At the HSE06 ΔSCF on r2SCAN geometries level, Sn replacing Ga neighboring Se replacing As in GaAs (charge 0, atom: As with 3 Ga at 2.42 to 2.44 Å and 1 Sn at 2.68 Å, 2.7 Å from the defect) (remark: such values missed their lab check; one k-point can split like atoms by about 0.3 eV) shows an As 3d core-level shift relative to the perfect crystal of -0.23 eV.